Computed values

Task: estimate the DFT (r2SCAN) result for the 197Au Mössbauer spectrum of ScAuSi (Pnma).
Answer: electric quadrupole splitting at the gold nucleus -1.48 mm/s, V_zz(Au) -13.3 ×10²¹ V/m² and asymmetry parameter of the electric field gradient at Au 0.54

Task: estimate the DFT (r2SCAN) result for the Mössbauer hyperfine parameters of 197Au in RaAu₂O₄ (I4₁/a).
Answer: electric quadrupole splitting at the gold nucleus 1.45 mm/s, V_zz(Au) 13.5 ×10²¹ V/m² and asymmetry parameter of the electric field gradient at Au 0.32